Calculations on Ba2GeVS6 (P-3m1) with PET-OMat-S (machine-learned potential) yield a volume of 23.5 Å³ per atom. Calculations on Fe15Co (Pm-3m) with DFT (r2SCAN) yield a net moment of 2.50 μB per atom. With PBE+D3(BJ), we obtain for ordered AgGaSe1.5Te0.5 (P3m1) a density of states within about 0.2 eV of the Fermi level of 0.470 states/eV per atom. With DFT-PBE, we obtain for GaC6 (P6/mmm) a volume of 14.5 Å³ per atom.